compound & system & method & remark & result \\
\hline
bare amorphous InGaZnO4 substrate & In atom (bonded to O of the surface) of adsorbed InCp (with a ligand detached from its metal), surface coverage 0.86 nm⁻² & HSE06 ΔSCF on r2SCAN+rVV10 geometries & not checked against measurements; one small patch, and a learned potential made the glass; partly dissociated, with a bond stretched by over 18% & core-level In 3d5/2 binding-energy shift (relative to In bonded to 5 C in gaseous InCp) 0.44 eV \\
adsorbate-free Cu (111) facet & In atom (bonded to 3 Cu of the surface) of reacted InI3 (split into In (on Cu) and 3 × I (on Cu)), surface coverage 1.14 nm⁻² & r2SCAN ΔSCF on r2SCAN+rVV10 geometries & not checked against measurements; other products may be lower & In 3d5/2 BE shift from In with 3 bonded I neighbors in InI3 vapor (WF of the adsorbate-free surface added) -3.45 eV; initial-state In 3d5/2 binding energy shift (vs. In bound to 3 I in gaseous InI3, work function of the adsorbate-free surface added) -0.97 eV; final-state (FS) term of the In 3d5/2 CLS (ref. In bound to 3 I in InI3 gas, adsorbate-free surface WF added) -2.48 eV \\
hydroxylated bixbyite In2O3(111) substrate with 3.4 × 10¹⁴ bridging OH groups/cm² & surface In atom (bonded to 5 O, and to O of the adsorbate; 1.4 Å below the adsorbate-free surface's top heavy atom) beside reacted acetylacetone (enol) (split into C5H7O2 (on In) and H (on O)), surface coverage 0.56 nm⁻² & PBEsol ΔSCF on r2SCAN+rVV10 geometries & other products may be lower & In 3d5/2 CLS relative to the substrate component 0.12 eV \\
bare (110) face of InP & surface In atom (bonded to 3 P, and to N of the adsorbate; 0.1 Å below the adsorbate-free surface's top heavy atom) beside the adsorbed product of the step Ti(NMe2)4 → Ti(NMe2)3* + NMe2*, surface coverage 0.68 nm⁻² & HSE06 ΔSCF on r2SCAN+rVV10 geometries & its lab check passed, but had no case like this; the product may have lower forms & In 3d5/2 CLS relative to the substrate component -0.27 eV \\